Simulation summary

formula & symmetry & system & functional & remark & result \\
\hline
trigonal Ga$_3$AlPAs$_3$ & P3m1 & biaxially strained by -1% in the (0001) plane & AM05 & - & calculated min. direct gap 0.977 eV \\
cubic InAuSn & F-43m & - & r2SCAN & - & mass density 9.792 g/cm³; ⟨d$_{NN}$⟩ 2.873 Å; unit-cell parameter a 6.634 Å; average Au-site bond length (8 nearest neighbors) 2.873 Å \\
orthorhombic WNbFe & Imma & - & PBEsol & without LO-TO splitting & ω$_{max}$(Γ) 371 1/cm \\
rhombohedral Ba$_2$AuP & R3m & - & r2SCAN & - & calculated bandgap 1.0 eV \\
rhombohedral BaCu$_3$Si & R3m & - & HSE06 & without LO-TO splitting & ω$_{max}$(Γ) 304 1/cm \\
rhombohedral MgSe (magnesium selenide) & R3m & +3% [1-100] uniaxial strain & PET-MAD-S 1.6 (machine-learned potential) & - & mean atomic volume 27 Å3/atom \\
trigonal Mg$_2$Zn$_4$S$_5$Te & P3 & - & PBEsol & - & C33 106.2 GPa; C44 20.99 GPa; ν$_{VRH}$ 0.332; polycrystalline longitudinal sound velocity 5.042 km/s; transverse sound velocity v$_t$ of the polycrystalline aggregate 2.527 km/s; elastic-constant Debye temperature T$_D$ 303.0 K \\
orthorhombic AgGeNO & Pmc2$_1$ & - & PBEsol & - & static k value 9 \\
tetragonal MgTi$_2$Cr & P4/mmm & - & N12 & doubtful: the result may have an error that comes from the set-up or the analysis; without LO-TO splitting & ω$_{max}$(Γ) 361 1/cm \\
tetragonal ZrCo$_2$Si$_2$ & I4/mmm & - & r2SCAN & - & ρ$_{ph}$(300 K) in the ab plane 17.56 μΩ cm; phonon contribution to the c-axis resistivity at room temperature 7.486 μΩ cm; electron-phonon coupling parameter 0.212; electronic mean free path ℓ at room temperature 11.32 nm \\
cubic Na$_3$SeO$_4$F & P-43m & - & r2SCAN & doubtful & m$_h$* (harmonic average over directions) 4.708 m₀ \\
orthorhombic Cs$_2$SnSe$_3$ & Cmcm & - & HSE06 & - & calculated bandgap 1.4 eV \\